{"compound": "rock-salt HfC", "space_group": "Fm-3m", "system": "Br substituting for C, 1 in 16", "method": "vdW-DF3-opt1", "remark": "doubtful: it includes the strain energy of another functional's geometry", "ΔE_sub [eV]": 2.38}
{"compound": "VPt4SSe9", "space_group": "P3m1", "system": "Te substitutional on Se (Te_Se) (site 8 of 9), 1 in 27", "method": "r2SCAN+D3(BJ)", "remark": "doubtful: the cells may differ in a second way, such as a distortion that only some of them made, so their differences needn't come from the stated change", "ΔE_sub [eV]": 0.16}